With BLYP, we obtain for a hexagonal Be3N2(10-10) slab (7.4 Å film) an E_vac − E_CBM of 1.98 eV.

Calculations on Sc4AsTe2Se2 (C2/m, monoclinic) with PET-OMAD-S (machine-learned potential) yield an isotropic aggregate V_S of 2.718 km/s and a θ_D from the mean sound velocity of 312.2 K.

With DFT (r2SCAN), we obtain for a LaPtInGa2(100) slab (P4/nmm, tetragonal) (8.8 Å film) a surface energy σ of 1.06 J/m2.

With hybrid DFT (HSE06), we obtain for a neutral Pt vacancy (next to 8 Pt and 4 Ti) in TiPt6Ga (P4/mmm) (32-atom cell) an electronic DOS in a window of about ±0.4 eV centered on the Fermi energy of 0.365 states/eV per atom.

With HLE16, we obtain for a nanosheet of HgSe (Pnma, orthorhombic) (2 layers) an E_vac − E_CBM of 5.27 eV.

With MS0, we obtain for B substituting for C in CdC2O4 (P21/c) (1 in 8) a total spin moment per cell of 1 μB and a largest local magnetic moment (spin contribution) of 0.175 μB.

Calculations on the (100) surface of CrRu3 (Pmmn) (8.4 Å film) with hybrid DFT (HSE06) yield a theoretical electronic band gap of 0.00 eV.

With r2SCAN+rVV10, we obtain for a ScHfCoZn(110) slab (P4mm, tetragonal) (6.7 Å film) a net spin moment of 0.01 μ_B/atom.